Simulation summary

BaLaNiRuO6 in I-4, (100) face, 8.3 Å slab by HSE06 → surface formation energy 1.07 J m-2